Simulation summary

Compound	System	Theory	Remark	Arrhenius activation energy of molecular desorption (250 °C) [eV]	Log10 of the prefactor of molecular desorption in s⁻¹ (250 °C)	Log10 of the rate constant of molecular desorption in s⁻¹ (150 °C)	Log10 of the rate constant of molecular desorption in s⁻¹ (250 °C)	Log10 of the rate constant of molecular desorption in s⁻¹ (350 °C)	Log10 of the rate constant of molecular desorption in s⁻¹ (450 °C)
Cu2O(100) with 5.6 bridging OH/nm² (model of native copper oxide)	dicarbonyl(cyclopentadienyl)(ethyl)ruthenium adsorbed, 1.43 nm² supercell	transition-state theory on r2SCAN+rVV10	not checked against measurements	0.72	17.7	9.1	10.7	11.8	12.6